According to HSEsol, the (100) facet of Pb4SnS4Se (I4mm) (8.5 Å film) has a calculated smallest direct gap of 1.758 eV.
At the DFT (PBE) level, Si(As) in InAlAsBi (R3m) (1 in 7) shows a ΔE_sub of 1.31 eV.
At the WC level, the (110) surface of zinc-blende CdSe (F-43m) (8.8 Å film) (remark: doubtful: it includes the strain energy of another functional's geometry) shows an E_surf of 0.38 J m⁻².
According to DFT (PBE), HfTi2N3 (P-3m1) has a frequency of the lowest Γ-point optical mode (negative values denote imaginary frequencies) of 139.0 cm^-1.
According to DFT (PBE), the (100) facet of NbMo (P2/m) (6.5 Å film) has a mean density of states in a window of roughly ±0.2 eV centred on E_F of 1.162 states/eV per atom.
According to MACE-MPA-0 (machine-learned potential), FeCoNi2 (Pmmm) has a frequency of the lowest Γ-point optical mode (negative values denote imaginary frequencies) of 138.4 cm^-1.
At the PBE+D3 level, Cd8Zn4Se5S3Te4 (P1) (remark: doubtful: it includes the strain energy of another functional's geometry) shows an enthalpy of mixing ΔH_mix from the Cm end members Cd2ZnSe2Te and Cd2ZnS2Te of -2.488 meV atom⁻¹.
According to r2SCAN meta-GGA, V substituting for Ti in TiO2 (Imma) (under +3% of biaxial strain in the (100) plane, 1 in 10) has a calculated largest eigenvalue gap in the neighborhood of the Fermi level of 1.778 eV and a calculated gap between the highest occupied and lowest unoccupied levels of 0.570 eV. Experimentally, undoped TiO2 (phase not stated) has a band gap of 3.0 eV (bulk).
According to DFT (PBE), the (110) surface of L10 NiPt (P4/mmm) (15.4 Å film) has a WF of 5.27 eV.
At the PET-OMAD-S (machine-learned potential) level, Va(Al)× (next to 8 Al, 1 Nb, 2 Ta and 1 Ti) in TiTaNbAl9 (Fmm2) (36-atom cell, from the pure elements) shows a defect formation energy of 2.05 eV.
According to r2SCAN meta-GGA, Ba2GeSe2TeS (Pm) has a harmonic average of the effective mass of holes over crystal directions of 0.585 m_e.
At the DFT (PBEsol) level, the (110) facet of B1 indium mononitride (6.6 Å film) shows an average nearest-neighbor distance of 2.213 Å, a film thickness (nucleus to nucleus) of 4.821 Å and a minimum distance between any two atoms of 2.182 Å.
According to DFT (PBE), the (001) facet of rock-salt barium monosulfide (12.9 Å film) has an electron affinity (EA) of 2.06 eV. In the lab, BaS (cubic, Fm-3m) shows an electron affinity of 0.84 eV (800 K).
According to r2SCAN meta-GGA, the (11-20) facet of In4AlP3Sb2 (R3m) (8.6 Å film) (remark: doubtful: it includes the strain energy of another functional's geometry) has an E_surf of 0.55 J m⁻².
At the DFT (PBEsol) level, Pt3Te4S2 (R3) shows a mean density of states in a window of roughly ±0.4 eV centred on E_F of 0.310 states/eV per atom.
According to LAK, the (010) surface of In2GaAlAs4 (Cm) (6.3 Å film) has a calculated band gap of 0.83 eV.
At the MACE-MPA-0 (machine-learned potential) level, Sr2HfNbO6 (P4/mmm) shows a V/N of 13.9 Å^3/atom.
According to DFT (PBEsol), N(O) (next to 2 Sn and 1 Zn) in zinc tin trioxide (ZnSnO3) (C2/m) (8.33% N) has a net magnetic moment of the simulation cell (spin only) of 1 μB and a maximum local spin moment of 0.529 μB.
At the DFT-LDA level, a nanosheet of tungsten dioxydifluoride (WO2F2) (Cmcm) (3 layers) shows a calculated band gap of 2.23 eV.
At the r2SCAN meta-GGA level, Va(Ni)× (site 4 of 5) in Mn3Co2Ni7 (P2/m) (24-atom cell) shows a mean density of states in a window of roughly ±0.4 eV centred on E_F of 0.684 states/eV per atom, a degree of spin polarisation around E_F of -47.16 %, a net magnetic moment of the simulation cell (spin only) of 38.29 μB and a maximum local spin moment of 3.618 μB.
At the SevenNet-l3i5 (machine-learned potential) level, InGa2AlAs4 (Cm) shows a V/N of 25.2 Å^3/atom.
At the r2SCAN+D3(BJ) level, the (010) facet of ZrWGe2Si2 (Amm2) (7.1 Å film) shows a WF of 4.02 eV.
At the DFT (PBEsol) level, Cd2SeS (Cm) shows a theoretical density of 5.290 g cm⁻³, an average nearest-neighbor distance of 2.549 Å, an a-axis lattice constant of 7.296 Å, a cell length b of 12.63 Å, a c-axis lattice parameter of 6.863 Å and a conventional unit cell angle β of 90.00 deg.
At the DFT (PBE) level, the (010) surface of BaSeS (Cc) (4.9 Å film) shows an electron affinity (EA) of 3.55 eV.